Calculated properties

* Br2 Cl1 Cs3 [No. 164]: DFT-PBEsol lowest zone-center optical phonon frequency (negative if imaginary) 38.02 cm-1, relative permittivity ε$_{r}$ (electronic contribution, averaged over directions) 2.608, orientationally averaged refractive index in the long-wavelength limit 1.615, birefringence n$_{∥}$ − n$_{⊥}$ relative to the optic axis 0.000
* LuAgSSe [R-3m]: DFT-PBEsol lowest zone-center optical phonon frequency (negative if imaginary) 50.35 cm-1, relative permittivity ε$_{r}$ (electronic contribution, averaged over directions) 9.224, orientationally averaged refractive index in the long-wavelength limit 3.037
* Al4N3P [Cm], +2.25% shear strain between [010] and [100]: DFT-PBEsol lowest zone-center optical phonon frequency (negative if imaginary) 140.5 cm-1
* KICl [Cm]: DFT-HSE06 lowest zone-center optical phonon frequency (negative if imaginary) 12.32 cm-1
* B1 Co2 Si1 Zr1 [No. 107]: SevenNet-l3i5 (machine-learned potential) lowest zone-center optical phonon frequency (negative if imaginary) 151.5 cm-1
* Cd4 Cu1 [No. 139]: DFT-HSE06 lowest zone-center optical phonon frequency (negative if imaginary) 45.10 cm-1
* Hf1 Lu3 Pd4 [No. 8], [001] axis strained uniaxially by -0.8%: DFT-r2SCAN lowest zone-center optical phonon frequency (negative if imaginary) 30.51 cm-1
* Rh4 Ti1 [No. 139]: MACE-MPA-0 (machine-learned potential) lowest zone-center optical phonon frequency (negative if imaginary) 77.92 cm-1
* Cl6 Cs1 In1 Rb2 [No. 146]: DFT-HSE06 lowest zone-center optical phonon frequency (negative if imaginary) 39.86 cm-1
* Co3ZnAl2 [P4/mmm]: DFT-r2SCAN lowest zone-center optical phonon frequency (negative if imaginary) 163.1 cm-1
* Ni2Ge [P63/mmc], +1% biaxial strain in the (0001) plane: PET-OMat-S (machine-learned potential) lowest zone-center optical phonon frequency (negative if imaginary) 82.23 cm-1
* Hf2ZrN [Cmmm]: MACE-MPA-0 (machine-learned potential) lowest zone-center optical phonon frequency (negative if imaginary) 77.69 cm-1
* Mo5 Pt2 Ti1 [No. 115]: DFT-PBEsol lowest zone-center optical phonon frequency (negative if imaginary) 92.40 cm-1
* As3GaN4 [P3m1]: DFT-PBEsol lowest zone-center optical phonon frequency (negative if imaginary) -111.2 cm-1
* Al1 Cu1 Ga1 Ta1 [No. 47]: N12 lowest zone-center optical phonon frequency (negative if imaginary) 123.8 cm-1
* Sb2 Sc3 Se1 [No. 164]: PET-OMat-S (machine-learned potential) lowest zone-center optical phonon frequency (negative if imaginary) 91.68 cm-1